formula	system	theory	remark	result
Cl-covered Si(110)	reaction SiH4(g) + Cl* → H* + SiH3Cl(g) (exchange with a surface group; the two bonds swap partners) at a surface Si atom, 1.25 nm² cell	RPBE//r²SCAN+rVV10	not checked against measurements; includes the strain of a crowded layer	E_a from the adsorbed state 2.83 eV; E_TS relative to separated reactants 2.92 eV; E_b,rev referenced to the adsorbed products 3.63 eV; overall kinetic barrier for reaction and desorption (largest cumulative climb between any state and a later one) 2.92 eV
pristine monoclinic HfO2(-111)	ligand transfer O* + PCl3 → O-PCl2* + Cl*, which hands Cl to a top Hf atom (originally bonded to 6 O), A = 1.31 nm² per surface cell	HSE06-D3(BJ)//r²SCAN+rVV10	not checked against measurements; the ligand ends on another atom	E_a from the adsorbed state 0.08 eV; transition state energy with respect to the separated reactants -1.18 eV; reverse activation energy 1.87 eV; maximum energy climb along the reaction path, from any state to a later one 0.08 eV
amorphous Ta2O5 surface with an OH density of 4.7 nm⁻²	reaction O-H* + AlEt3 → O-AlEt2* + C2H6 (first ligand exchange), lateral cell area of 1.27 nm²	HSE06-D3(BJ)//r²SCAN+rVV10	r2SCAN+rVV10 missed its lab check on barriers; one patch of a glass that a learned potential made	E_a from the adsorbed state 0.45 eV; E_TS relative to separated reactants -1.73 eV; E_b,rev referenced to the adsorbed products 1.06 eV
amorphous SiO2 with 4.1 OH per nm²	reaction O-H* + O-TaCl4* → (O)2TaCl3* + HCl (later ligand exchange; following O-H* + TaCl5 → O-TaCl4* + HCl; the grafted Ta is bonded to one O and one OH of the surface), 1.45 nm² cell	rev-vdW-DF2//r²SCAN+rVV10	r2SCAN+rVV10 missed its lab check on barriers; a higher saddle may lie on the way; one patch of a glass that a learned potential made; the saddle may be that of another motion	E_a 0.46 eV; E_b,rev referenced to the adsorbed products 0.08 eV; overall kinetic barrier for reaction and desorption (largest cumulative climb between any state and a later one) 0.75 eV
AlN(0001) with 3/4 ML NH2 and 1/4 ML NH3 on the top-layer Al atoms	reaction NH2* + Hacac → acac* + NH3 (Hacac = acetylacetone (enol)), slab cell with a surface area of 1.00 nm²	optB88-vdW//r²SCAN+rVV10	r2SCAN+rVV10 missed its lab check on barriers; from a constrained structure, not a true saddle; the polar slab has an unscreened field	activation barrier relative to the adsorbed state 3.94 eV; E_TS relative to the separated reactants 3.22 eV
fluorinated β-Ga2O3 (010) surface with an F coverage of 11.6 nm⁻²	ligand transfer F* + Hhfac → hfac* + HF, which hands hfac to a top Ga atom (originally bonded to 3 F and 2 O), A = 1.37 nm² per surface cell	r²SCAN+rVV10	this method missed its lab check on barriers; a lower path may exist; the surface is metastable, as it has a lower form	E_a from the adsorbed state 0.68 eV; transition state energy with respect to the separated reactants -0.82 eV; reverse barrier height referenced to the adsorbed products 0.67 eV; overall barrier height with desorption, max(E_j − E_i) for state j after state i 0.94 eV
bare α-Al2O3(0001)	reaction Hf(NEtMe)4 → Hf(NEtMe)3* + NEtMe* (dissociative adsorption), 1.37 nm² cell	r²SCAN+rVV10	this method missed its lab check on barriers; the saddle may be that of another motion	E_a from the adsorbed state 0.55 eV; E_TS relative to separated reactants -5.66 eV; reverse activation energy 0.08 eV
clean (100) surface of TiN	reaction [C6H13S]* + Ru(tmm)(CO)3 → [C6H13S]Ru(tmm)(CO)2* + CO (Ru(tmm)(CO)3 = tricarbonyl(trimethylenemethane)ruthenium) at a full inhibitor layer of hexanethiol (bound by HexSH → C6H13S* + ½ H2; 5.6 per nm²), slab cell with a surface area of 1.78 nm²	optB88-vdW//r²SCAN+rVV10	not checked against measurements; from a constrained structure, not a true saddle; its electronic state is in doubt	activation barrier relative to the adsorbed state 6.88 eV
otherwise H-terminated 4H-SiC(0001) with bilayer steps	reaction SiH3CH3(g) → SiH2CH3* + H* (dissociative adsorption; SiH2CH3 goes to the C atom and H to the Si atom) at an atom of a step's edge and a top atom bonded to it (bare C and bare Si), lateral cell area of 2.62 nm²	r²SCAN+rVV10	this method missed its lab check on barriers	E_a from the adsorbed state 0.27 eV; E_TS relative to separated reactants -0.40 eV; reverse activation energy 2.24 eV
clean Ru(0001) surface	reaction Si(OH)(OtBu)3 → Si(OH)(OtBu)2* + OtBu* (Si(OH)(OtBu)3 = tris(tert-butoxy)(hydroxy)silane), slab cell with a surface area of 1.01 nm²	r²SCAN+rVV10	this method missed its lab check on barriers; crowded by its periodic images	activation barrier relative to the adsorbed state 0.34 eV; E_TS relative to the separated reactants -1.43 eV
otherwise hydrogen-terminated Ge(001) 2x1 surface	reaction Si3H8(g) → Si2H5* + SiH3* (dissociative adsorption) at the two atoms of one dimer (bare Ge and bare Ge), lateral cell area of 2.56 nm²	HSE06-D3(BJ)//r²SCAN+rVV10	r2SCAN+rVV10 missed its lab check on barriers; one fragment hasn't reached its own site	E_a from the adsorbed state 0.21 eV; E_TS relative to separated reactants -0.51 eV; overall barrier height, largest energy difference between any state and a later, higher one 0.21 eV
otherwise bare Si(001)-2×1 with one Ge atom in the nearest like top site that isn't bonded to the site	reaction SiH3* → SiH2* + H* (decomposition of an adsorbed fragment; the group's H moves to a surface Si atom that is three or more bonds from its site, and its Si atom bonds to a surface Ge atom that is two bonds from its site) at the two atoms of one dimer (Si-SiH3 and Si-H), lateral cell area of 2.36 nm²	RPBE//r²SCAN+rVV10	r2SCAN+rVV10 missed its lab check on barriers; a spin crossing wasn't calculated; a structure isn't fully relaxed	E_a 1.13 eV; reverse activation energy 1.10 eV
clean Mo(110) surface	reaction Mo(NtBu)2(NMe2)2 → C12H29MoN4* + H* (by C-H scission; Mo(NtBu)2(NMe2)2 = bis(tert-butylimido)bis(dimethylamido)molybdenum), slab cell with a surface area of 1.54 nm²	rev-vdW-DF2//r²SCAN+rVV10	r2SCAN+rVV10 missed its lab check on barriers; a lower path may exist	activation barrier relative to the adsorbed state 0.74 eV; E_TS relative to the separated reactants -3.92 eV
(0001) surface of β-Si3N4 with 6.0 OH and 6.0 NH groups per square nanometre	reaction O-H* + RuCpEt(CO)2 → O-Ru(C5H5)(CO)2* + C2H6 (RuCpEt(CO)2 = dicarbonyl(cyclopentadienyl)(ethyl)ruthenium), slab cell with a surface area of 1.50 nm²	rev-vdW-DF2//r²SCAN+rVV10	r2SCAN+rVV10 missed its lab check on barriers; the slab has a lower form	activation barrier relative to the adsorbed state 1.26 eV; E_TS relative to the separated reactants 0.69 eV
amorphous InGaZnO4 with 6.9 OH per nm²	etch step *Ga + *OH + HF(g) → *Ga-F + H2O(g) (HF turning OH into H2O, with its F going to Ga), 1.16 nm² cell	HSE06-D3(BJ)//r²SCAN+rVV10	not checked against measurements; one patch of a glass that a learned potential made; the barrier may be largely the molecule's release from another site; the surface is metastable, as it has a lower form	E_a from the adsorbed state 0.27 eV; transition state energy with respect to the separated reactants -0.49 eV; reverse barrier height referenced to the adsorbed products 0.47 eV; overall barrier height with desorption, max(E_j − E_i) for state j after state i 0.63 eV
bare Cu(111)	reaction C5H7O2* + H2O → Hacac + OH* at a full inhibitor layer of acetylacetone (enol) (bound by Hacac → C5H7O2* + ½ H2; 2.7 per nm²), 1.48 nm² cell	RPBE//r²SCAN+rVV10	r2SCAN+rVV10 missed its lab check on layers' densities and losses; from a constrained structure, not a true saddle; includes a rearrangement of the surface	activation barrier relative to the adsorbed state 0.47 eV